Relaxed structures from a DFT study of these cases:
- an O vacancy with added H near the interface of amorphous ZrO2 on amorphous Al2O3
- an O vacancy near the interface of amorphous ZrO2 on amorphous Al2O3

They can include metastable forms and reference structures, such as a clean host or a free molecule. Learned potentials proposed many of the starting structures, and made any amorphous part.

A periodic cell (Al52HO157Zr40, charge +1), relaxed in r2SCAN:
250
Lattice="11 0 0 0 11 0 0 0 23.5601" pbc="T T T"
Al 3.289 7.099 0.104
O 0.701 4.481 0.176
Zr 0.018 6.528 0.197
Zr 4.614 2.201 0.39
Zr 1.089 9.43 0.363
O 2.295 0.115 0.547
O 9.581 3.093 0.539
O 7.098 7.242 0.498
O 3.728 5.369 0.558
Zr 8.118 1.763 0.786
Zr 8.071 8.888 1.047
O 10.125 8.257 1.071
Zr 4.522 9.944 1.07
O 1.684 7.52 1.349
O 4.387 7.703 1.449
O 8.638 10.903 1.351
O 0.841 1.907 1.641
O 7.43 4.966 1.581
O 6.347 9.782 1.749
Zr 5.356 5.719 1.901
O 4.359 0.989 1.952
O 5.004 3.599 1.972
O 10.248 5.834 2.136
Zr 0.03 3.754 2.181
O 0.764 9.803 2.375
O 6.97 1.549 2.513
Zr 2.085 0.524 2.696
O 3.356 9.787 2.755
Zr 10.699 8.006 3.089
O 8.546 8.896 3.104
O 1.591 4.192 3.233
Zr 3.02 7.828 3.25
Zr 8.318 5.319 3.384
O 3.951 6.052 3.425
O 6.659 6.679 3.37
Zr 5.251 2.305 3.528
Zr 7.524 10.765 3.461
O 9.52 3.592 3.57
O 3.352 1.498 4.031
O 1.338 7.013 3.982
O 9.2 0.753 4.067
O 6.959 3.861 4.124
O 1.038 0.741 4.415
O 9.439 6.929 4.405
O 6.087 9.514 4.387
O 4.407 3.786 4.639
Zr 2.674 4.884 4.736
Zr 7.508 7.928 4.846
O 6.645 1.311 5.046
Zr 8.45 2.455 4.997
O 10.94 8.919 4.971
O 3.545 8.308 5.345
Zr 10.484 10.832 5.464
O 7.57 5.921 5.622
O 8.473 9.785 5.552
Zr 2.475 1.393 5.835
Zr 5.885 4.675 5.852
O 1.897 3.327 5.953
Zr 4.986 9.644 6.121
Zr 10.884 7.101 6.155
O 4.295 0.547 6.299
O 10.012 1.894 6.254
O 10.19 5.125 6.313
O 4.188 5.797 6.311
O 1.634 5.89 6.312
O 7.534 3.384 6.633
O 6.609 8.348 6.641
O 1.42 10.941 6.758
O 4.82 3.237 7.065
Zr 3.085 7.281 7.108
O 1.213 8.168 7.416
Zr 6.034 1.611 7.486
Zr 0.692 4.142 7.476
Zr 8.423 5.24 7.508
O 9.367 7.428 7.54
Zr 7.995 9.713 7.547
O 10.09 10.399 7.478
O 7.966 0.826 7.796
O 5.999 10.455 7.836
O 6.354 5.352 7.859
O 3.892 8.955 7.911
Zr 9.841 1.515 8.326
O 0.901 2.272 8.405
O 9.705 3.734 8.415
Zr 0.978 9.97 8.477
O 2.6 4.225 8.638
Zr 4.741 4.365 8.731
O 0.456 5.82 8.746
O 4.443 1.23 8.933
O 6.351 2.958 9.133
O 3.711 6.457 9.345
O 8.579 5.797 9.494
O 8.598 9.199 9.465
Zr 4.459 10.22 9.485
O 2.433 10.872 9.51
O 10.768 0.172 9.715
Zr 2.615 2.145 9.772
Zr 9.711 7.404 9.832
Zr 1.833 5.69 10.141
O 9.088 2.06 10.154
O 0.687 8.341 10.193
O 5.86 8.602 10.174
Zr 9.265 4.073 10.535
O 6.011 0.07 10.645
Zr 5.609 2.082 10.795
O 2.067 3.928 11.017
Zr 4.595 7.348 11.017
O 3.507 9.07 11.144
Zr 7.481 9.694 11.129
O 10.681 5.846 11.162
O 4.899 4.438 11.286
Zr 10.308 0.984 11.493
O 3.762 1.676 11.496
H 3.986 4.237 11.563
O 7.636 4.186 11.57
O 8.666 7.824 11.581
O 1.327 1.548 11.758
O 2.783 6.609 11.914
O 8.32 0.356 11.964
O 10.412 3.15 11.989
Zr 1.535 8.896 11.983
O 6.192 6.604 12.178
Al 1.131 3.349 12.378
Al 6.262 4.845 12.359
O 10.973 10.11 12.367
O 6.386 2.178 12.829
Al 2.763 1.255 12.907
Al 10.717 6.135 12.91
Al 7.628 7.339 13.019
O 7.081 9.091 13.064
O 0.939 4.905 13.348
O 0.822 7.49 13.298
Al 8.046 1.424 13.412
O 9.007 6.017 13.532
O 2.091 10.522 13.48
O 9.926 0.975 13.731
O 2.263 2.862 13.697
O 4.222 0.624 13.825
Al 2.503 6.592 13.781
O 6.561 4.612 14.077
O 3.365 8.208 14.073
Al 0.29 10.773 14.112
Al 5.584 1.581 14.281
O 8.646 2.893 14.337
Al 8.293 4.583 14.383
O 4.32 5.838 14.388
Al 3.59 10.036 14.478
O 7.008 0.514 14.622
Al 6.849 9.736 14.699
O 6.814 7.263 14.807
Al 1.549 4.103 14.949
Al 4.851 7.532 15.02
Al 10.208 2.191 15.094
O 0.804 1.206 15.224
O 5.191 9.395 15.181
Al 5.263 4.619 15.288
O 1.997 5.841 15.367
O 10.708 9.704 15.387
O 5.158 2.8 15.541
O 10.8 3.887 15.517
O 8.135 9.225 15.806
O 8.38 5.213 16.045
O 3.095 10.818 16.012
Al 8.118 7.398 16.085
Al 2.175 1.357 16.286
O 2.379 3.209 16.265
O 9.906 7.119 16.318
O 9.487 1.258 16.417
Al 9.238 10.449 16.54
Al 10.202 5.232 16.665
O 4.292 7.279 16.705
Al 0 8.494 16.658
O 5.739 4.888 17.038
Al 2.233 6.299 17.061
Al 5.437 2.434 17.331
O 1.573 7.975 17.349
Al 4.202 10.422 17.365
O 7.179 2.884 17.517
Al 7.529 4.694 17.532
O 5.282 0.756 17.599
O 0.652 5.585 17.593
O 7.276 7.151 17.638
Al 8.426 1.675 17.732
O 10.283 9.722 17.801
O 7.953 10.992 17.797
Al 5.521 7.606 17.915
O 2.466 1.532 17.996
Al 2.495 3.391 18.043
O 9.536 4.404 18.148
O 5.428 9.334 18.117
O 3.115 5.212 18.168
O 2.845 10.091 18.481
O 4.344 3.18 18.603
Al 4.83 4.992 18.67
Al 6.772 10.261 18.842
Al 2.017 8.659 18.932
O 1.083 3.555 19.139
Al 0.073 5.061 19.248
O 9.069 2.054 19.295
O 7.523 5.125 19.256
O 5.255 6.614 19.326
Al 7.916 6.979 19.442
Al 10.6 10.391 19.416
Al 2.566 0.52 19.542
O 7.551 8.856 19.638
O 9.647 6.863 19.673
O 0.747 0.66 19.763
Al 8.744 3.836 19.771
O 0.565 8.992 19.868
O 1.033 6.24 20.225
O 2.962 7.917 20.19
O 6.614 0.412 20.259
Al 0.873 2.342 20.409
O 2.638 2.027 20.516
O 5.252 4.455 20.466
Al 3.893 3.218 20.618
Al 10.91 7.551 20.64
O 9.352 10.773 20.556
Al 8.182 1.264 20.685
O 10.189 4.197 20.756
O 3.654 10.637 20.805
O 7.731 3.022 20.998
Al 2.617 6.304 21.034
Al 5.667 6.095 21.181
O 7.206 6.978 21.16
Al 5.213 0.264 21.441
O 2.895 4.524 21.362
Al 7.195 8.719 21.369
Al 3.898 8.861 21.408
O 4.992 2.218 21.602
O 5.597 9.352 21.666
Al 6.315 3.462 21.842
O 4.267 6.939 21.939
O 0.374 2.403 22.124
O 0.046 8.053 22.338
Al 9.474 10.632 22.315
O 8.419 1.023 22.454
Al 10.296 3.84 22.583
O 6.353 5.074 22.58
O 8.366 9.277 22.565
O 1.917 6.34 22.708
O 9.393 5.496 22.952
O 0.037 10.929 23.037
Al 2.454 4.519 23.139
O 3.09 8.887 23.081
O 5.1 0.309 23.216
O 2.726 2.743 23.432
Al 1.232 1.499 23.469
O 6.55 2.693 23.48
Al 7.716 5.697 23.514

A periodic cell (Al52HO157Zr40, charge +2, net moment 1 μB), relaxed in r2SCAN:
250
Lattice="11 0 0 0 11 0 0 0 23.5601" pbc="T T T"
O 0.7 4.493 0.172
Zr 0.015 6.533 0.212
Zr 4.601 2.239 0.399
Zr 1.076 9.435 0.359
O 2.292 0.112 0.531
O 3.8 5.34 0.514
O 9.578 3.097 0.551
O 7.016 7.196 0.554
Zr 8.103 1.776 0.79
Zr 8.003 8.869 1.019
Zr 4.476 9.966 1.047
O 10.024 8.236 1.05
O 4.338 7.688 1.448
O 8.572 10.898 1.391
O 1.474 7.562 1.514
O 0.841 1.909 1.632
O 7.439 4.949 1.585
O 6.29 9.769 1.748
Zr 5.388 5.724 1.906
O 4.318 1.012 1.954
O 5.009 3.608 2.01
O 10.225 5.8 2.139
Zr 0.028 3.747 2.179
O 0.679 9.886 2.348
O 6.961 1.556 2.559
Zr 2.064 0.532 2.692
O 3.291 9.77 2.728
Zr 10.711 8.038 3.028
O 8.51 8.887 3.091
O 1.598 4.176 3.241
Zr 2.995 7.818 3.256
Zr 8.354 5.325 3.367
O 3.939 6.05 3.416
O 6.652 6.661 3.4
Zr 7.533 10.749 3.42
Zr 5.24 2.295 3.541
O 9.524 3.586 3.58
O 9.173 0.758 4.092
O 3.383 1.422 4.075
O 6.977 3.869 4.142
O 1.325 6.996 4.079
O 1.023 0.788 4.416
O 9.461 6.949 4.382
O 6.089 9.556 4.395
O 4.412 3.774 4.667
Zr 2.696 4.886 4.72
Zr 7.52 7.934 4.842
O 10.966 8.95 4.919
Zr 8.444 2.465 5.009
O 6.606 1.375 5.163
O 3.565 8.339 5.342
Zr 10.486 10.835 5.446
O 7.62 5.939 5.625
O 8.495 9.762 5.559
Zr 2.466 1.397 5.843
Zr 5.912 4.701 5.823
O 1.929 3.333 5.971
Zr 10.973 7.099 6.042
Zr 4.98 9.669 6.111
O 10.031 1.902 6.256
O 10.264 5.104 6.294
O 4.24 5.842 6.277
O 1.692 5.861 6.34
O 4.29 0.591 6.405
O 6.595 8.384 6.642
O 7.609 3.445 6.673
O 1.437 10.921 6.748
O 4.965 3.304 7.101
Zr 3.113 7.273 7.132
Zr 6.024 1.62 7.45
O 1.216 8.168 7.361
Zr 0.73 4.163 7.455
Zr 8.504 5.244 7.464
O 9.455 7.37 7.516
Zr 7.987 9.737 7.538
O 10.098 10.401 7.468
O 7.963 0.846 7.785
O 6.391 5.47 7.849
O 3.858 9.009 7.904
O 5.986 10.475 7.891
Zr 9.842 1.518 8.304
O 0.988 2.252 8.37
O 9.81 3.725 8.42
Zr 0.98 9.945 8.444
O 0.622 5.804 8.747
O 2.87 4.089 8.774
Zr 4.962 4.503 8.786
O 4.427 1.345 9.083
O 3.711 6.53 9.208
O 6.335 2.943 9.276
O 8.637 9.187 9.419
O 8.632 5.753 9.456
Zr 4.453 10.186 9.483
O 2.436 10.88 9.53
O 10.809 0.204 9.678
Zr 9.847 7.345 9.697
Zr 2.487 2.044 9.776
O 9.065 2.036 10.132
Zr 1.971 5.593 10.161
O 0.713 8.39 10.152
O 5.915 8.556 10.176
Zr 9.275 4.043 10.542
O 6.011 10.983 10.718
Zr 5.778 1.922 10.923
O 1.777 3.796 10.876
O 5.016 4.871 10.882
Zr 4.676 7.219 10.969
O 10.69 5.797 11.115
O 3.556 9.027 11.093
Zr 7.559 9.583 11.107
O 8.807 7.79 11.436
Zr 10.312 0.926 11.481
O 3.851 2.004 11.475
O 1.4 1.487 11.644
O 7.665 4.171 11.616
O 8.333 0.294 11.941
O 2.798 6.63 11.874
O 10.366 3.036 12.021
Zr 1.583 8.902 11.963
Al 6.187 4.85 12.244
O 6.295 6.625 12.203
Al 1.066 3.314 12.377
O 10.996 10.094 12.353
Al 2.821 1.323 12.844
H 4.377 3.921 12.848
Al 7.846 7.225 12.785
O 6.469 2.11 12.854
Al 10.746 6.119 12.852
O 7.323 8.903 13.114
O 0.817 7.476 13.227
O 0.916 4.871 13.31
Al 8.122 1.365 13.434
O 9.021 6.002 13.505
O 2.088 10.624 13.455
O 4.292 0.617 13.634
O 9.962 0.953 13.726
O 2.187 2.817 13.679
Al 2.511 6.641 13.764
O 6.54 4.607 14.007
O 3.179 8.343 14.1
Al 0.31 10.762 14.138
Al 5.629 1.511 14.334
O 8.656 2.85 14.349
Al 8.274 4.526 14.34
O 4.293 6.081 14.276
Al 3.587 10.136 14.41
O 7.085 0.423 14.577
Al 6.906 9.678 14.642
Al 1.538 4.121 14.936
Al 4.66 7.718 15.039
O 5.207 9.422 14.968
Al 10.229 2.169 15.126
O 6.496 7.045 15.196
O 0.805 1.172 15.282
Al 5.612 5.402 15.274
O 1.99 5.853 15.324
O 10.663 9.677 15.374
O 10.786 3.889 15.499
O 5.15 2.395 15.713
O 8.082 9.129 15.826
O 8.335 5.185 16.014
O 3.235 10.912 15.984
Al 8.062 7.332 16.157
Al 2.23 1.411 16.259
O 2.342 3.235 16.252
O 9.864 7.088 16.322
O 9.465 1.239 16.42
Al 9.168 10.423 16.549
Al 10.193 5.228 16.652
O 4.151 7.274 16.707
Al 10.949 8.477 16.662
O 5.767 4.971 17.033
Al 2.255 6.322 17.031
O 1.524 7.977 17.35
Al 5.44 2.317 17.419
Al 4.146 10.475 17.454
O 7.159 2.888 17.61
Al 7.534 4.691 17.577
O 0.651 5.589 17.572
Al 8.425 1.681 17.746
O 7.282 7.119 17.719
O 7.89 0.012 17.765
O 10.227 9.706 17.801
Al 5.495 7.563 17.873
O 5.298 0.679 18.02
O 2.527 1.538 17.977
Al 2.506 3.413 18.02
O 5.385 9.29 17.961
O 9.508 4.42 18.138
O 3.101 5.22 18.161
O 2.77 10.1 18.484
O 4.338 3.192 18.606
Al 4.817 4.983 18.648
Al 6.616 10.364 18.785
Al 1.972 8.652 18.931
O 1.081 3.556 19.11
Al 0.086 5.062 19.23
O 9.084 2.044 19.311
O 7.524 5.131 19.314
O 5.218 6.611 19.311
Al 10.576 10.402 19.403
Al 2.536 0.548 19.541
Al 7.893 7.027 19.465
O 7.424 8.926 19.594
O 0.718 0.687 19.728
O 9.616 6.924 19.694
Al 8.737 3.833 19.788
O 0.541 9.012 19.881
O 1.002 6.25 20.248
O 2.93 7.933 20.201
O 6.625 0.403 20.342
Al 0.834 2.365 20.397
O 2.604 2.045 20.524
O 5.234 4.456 20.464
Al 3.867 3.234 20.614
O 9.346 10.76 20.57
Al 8.187 1.253 20.706
O 10.205 4.189 20.746
Al 10.886 7.574 20.657
O 3.637 10.66 20.795
O 7.742 3.009 21.021
Al 2.595 6.316 21.034
Al 5.69 6.097 21.133
O 7.18 7.053 21.163
Al 7.138 8.805 21.322
O 2.865 4.544 21.364
Al 3.864 8.902 21.394
Al 5.19 0.3 21.459
O 4.963 2.242 21.616
O 5.543 9.381 21.729
Al 6.307 3.468 21.826
O 4.289 6.941 21.903
O 0.356 2.4 22.126
Al 9.465 10.616 22.32
O 0.06 8.066 22.359
O 8.44 1.026 22.485
O 6.385 5.083 22.538
Al 10.289 3.842 22.583
O 8.314 9.289 22.563
O 1.956 6.379 22.767
O 9.39 5.503 22.952
O 0.022 10.924 23.048
Al 2.455 4.528 23.141
O 3.082 8.866 23.09
O 5.077 0.351 23.235
O 2.711 2.754 23.437
Al 1.228 1.502 23.456
O 6.543 2.711 23.487
Al 7.712 5.692 23.511
Al 3.453 7.067 23.554

A periodic cell (Al52HO157Zr40, charge +3), relaxed in r2SCAN:
250
Lattice="11 0 0 0 11 0 0 0 23.5601" pbc="T T T"
O 0.702 4.511 0.105
Zr 0.01 6.539 0.172
Zr 1.116 9.467 0.287
Zr 4.6 2.231 0.413
O 2.317 0.133 0.526
O 9.599 3.084 0.509
O 3.832 5.365 0.505
O 6.942 7.19 0.525
Zr 8.096 1.794 0.787
O 9.87 8.164 1
Zr 7.917 8.869 1.018
Zr 4.405 9.996 1.051
O 1.366 7.645 1.45
O 8.504 10.916 1.409
O 7.44 4.942 1.546
O 4.291 7.739 1.454
O 0.836 1.907 1.633
O 6.218 9.78 1.784
Zr 5.391 5.733 1.889
O 4.299 1.022 1.992
O 4.991 3.624 2.041
Zr 10.992 3.762 2.125
O 10.184 5.742 2.079
O 0.584 9.958 2.258
O 6.95 1.612 2.596
Zr 2.017 0.577 2.749
O 3.205 9.803 2.74
Zr 10.633 8.193 2.907
O 1.667 4.281 2.977
O 8.464 8.957 3.098
Zr 8.365 5.338 3.299
Zr 2.961 7.853 3.267
O 3.944 6.084 3.387
O 6.689 6.658 3.376
Zr 7.423 10.765 3.376
Zr 5.176 2.303 3.582
O 9.537 3.574 3.603
O 1.174 7.084 3.934
O 3.276 1.562 4.117
O 7.018 3.953 4.222
O 9.013 0.701 4.3
O 9.412 6.971 4.324
O 0.98 0.712 4.509
Zr 2.725 4.812 4.528
O 6.067 9.593 4.473
O 4.466 3.816 4.734
O 10.946 9.052 4.832
Zr 7.471 7.929 4.87
Zr 8.364 2.53 5.056
O 6.465 1.522 5.224
O 3.426 8.233 5.268
Zr 10.399 10.817 5.536
O 1.729 3.316 5.597
Zr 0.068 7.137 5.743
O 7.506 6.04 5.81
O 8.542 9.53 5.751
Zr 2.372 1.386 5.98
Zr 5.917 4.682 5.973
O 1.649 5.807 6.025
Zr 4.807 9.439 6.132
O 4.216 0.409 6.299
O 10.091 2.063 6.318
O 10.163 5.393 6.431
O 4.223 5.812 6.427
O 7.701 3.533 6.745
O 6.454 8.306 6.658
O 1.42 10.816 6.84
Zr 0.635 4.087 7.12
O 4.886 3.204 7.208
O 1.016 8.045 7.324
Zr 5.83 1.376 7.399
Zr 2.922 6.908 7.394
O 7.848 0.765 7.635
Zr 8.438 5.364 7.627
O 10.014 10.442 7.59
Zr 7.896 9.517 7.665
O 1.564 2.36 7.932
O 8.968 7.558 7.938
O 3.686 8.737 7.964
O 5.854 10.328 7.984
O 6.371 5.321 8.088
Zr 9.588 1.584 8.262
O 9.969 3.762 8.443
Zr 0.803 9.816 8.425
O 1.442 5.549 8.452
O 3.986 0.97 8.921
Zr 5.046 4.166 8.995
O 6.167 2.425 9.287
O 3.84 6.168 9.369
O 0.071 0.711 9.55
Zr 4.333 10.016 9.487
O 3.143 3.677 9.726
O 8.614 5.645 9.663
O 8.627 9.542 9.678
Zr 2.195 1.696 9.779
O 2.224 10.423 9.916
Zr 9.511 7.502 9.961
O 8.979 2.141 10.132
O 0.398 8.465 10.088
O 5.977 8.485 10.064
Zr 1.988 5.219 10.281
O 0.835 3.608 10.602
Zr 9.59 4.057 10.612
Zr 4.862 7.126 10.879
O 5.673 10.857 10.904
O 10.763 5.991 11.046
Zr 5.591 1.851 11.136
O 5.45 4.188 11.107
O 3.528 8.582 11.11
Zr 7.368 9.714 11.254
O 3.656 1.714 11.447
Zr 10.158 0.91 11.479
O 8.517 7.904 11.639
Zr 1.534 9.112 11.693
O 1.261 1.419 11.826
O 8.149 0.473 11.964
O 8.255 4.412 12.125
O 3.239 5.884 12.123
O 6.301 6.531 12.207
O 10.191 2.782 12.281
Al 6.565 4.755 12.312
H 3.761 5.086 12.327
O 10.893 10.11 12.322
Al 0.906 3.178 12.386
Al 10.825 6.254 12.83
Al 2.746 1.281 12.936
O 6.423 2.234 12.947
O 1.211 7.443 12.919
O 0.754 4.799 13.195
Al 7.63 7.369 13.156
O 7.025 9.126 13.189
O 2.136 10.473 13.364
Al 8.09 1.433 13.546
O 2.282 2.96 13.535
O 9.172 6.298 13.645
O 4.249 0.676 13.8
O 9.805 0.797 13.841
Al 2.752 6.669 13.824
O 6.652 4.669 14.073
O 3.574 8.244 14.08
Al 0.29 10.737 14.087
Al 8.437 4.604 14.197
Al 5.593 1.599 14.422
Al 3.611 10.052 14.448
O 8.647 2.873 14.484
O 4.392 5.902 14.537
O 7.006 0.538 14.703
Al 6.869 9.769 14.842
Al 1.539 4.124 14.852
O 6.81 7.319 14.891
O 0.871 1.244 15.033
Al 10.224 2.172 15.099
Al 4.947 7.581 15.135
O 1.961 5.881 15.246
Al 5.402 4.677 15.305
O 5.196 9.519 15.393
O 10.826 9.671 15.393
O 10.829 3.887 15.468
O 5.181 2.888 15.553
O 8.222 9.22 15.827
O 3.041 10.811 15.944
O 8.433 5.256 15.971
Al 8.203 7.356 16.106
Al 2.173 1.36 16.232
O 2.369 3.214 16.171
O 9.979 7.123 16.369
O 9.644 1.25 16.495
Al 10.232 5.229 16.621
Al 9.309 10.453 16.563
Al 0.056 8.49 16.693
O 4.34 7.365 16.785
O 5.837 4.935 17.049
Al 2.241 6.283 17.004
Al 4.314 10.344 17.195
Al 5.479 2.451 17.319
O 1.631 7.957 17.338
O 5.273 0.775 17.37
O 7.226 2.885 17.515
Al 7.628 4.695 17.506
O 0.694 5.551 17.553
Al 8.495 1.696 17.735
O 7.351 7.175 17.668
O 8.001 0.015 17.788
O 10.336 9.719 17.817
O 2.437 1.558 17.935
Al 2.503 3.405 17.968
Al 5.603 7.641 17.97
O 9.548 4.393 18.098
O 3.165 5.205 18.069
O 5.524 9.372 18.168
O 2.958 10.099 18.404
O 4.363 3.179 18.561
Al 4.87 4.997 18.621
Al 2.112 8.685 18.888
Al 6.881 10.252 18.873
O 1.125 3.578 19.125
Al 0.107 5.083 19.233
O 9.109 2.066 19.314
O 7.584 5.135 19.256
O 5.293 6.605 19.334
Al 8.009 6.971 19.442
Al 10.657 10.394 19.427
Al 2.628 0.533 19.456
O 9.741 6.849 19.647
O 0.807 0.655 19.741
O 7.658 8.857 19.659
Al 8.775 3.842 19.768
O 0.655 9.003 19.848
O 6.656 0.436 20.249
O 1.089 6.237 20.237
O 3.017 7.926 20.172
Al 0.928 2.337 20.374
O 5.294 4.434 20.417
O 2.688 2.029 20.469
Al 3.922 3.231 20.582
Al 10.986 7.571 20.617
O 9.4 10.783 20.572
Al 8.225 1.279 20.697
O 10.219 4.233 20.729
O 3.69 10.66 20.771
O 7.792 3.033 21.038
Al 2.666 6.321 21.025
Al 5.734 6.072 21.113
O 7.266 6.978 21.163
Al 3.937 8.914 21.349
Al 5.237 0.298 21.434
O 2.944 4.548 21.364
Al 7.212 8.717 21.355
O 5.009 2.228 21.6
O 5.63 9.383 21.652
Al 6.334 3.453 21.823
O 4.356 6.953 21.894
O 0.396 2.407 22.089
O 0.08 8.092 22.327
Al 9.466 10.622 22.323
O 8.405 1.009 22.482
Al 10.306 3.853 22.532
O 6.371 5.063 22.533
O 8.327 9.291 22.59
O 2.002 6.404 22.755
O 9.379 5.509 22.926
O 3.13 8.894 23.047
O 0.018 10.953 23.05
Al 2.479 4.548 23.13
O 5.08 0.338 23.228
O 2.727 2.772 23.442
Al 1.241 1.523 23.452
O 6.535 2.713 23.503
Al 7.704 5.707 23.471
Al 3.505 7.09 23.52
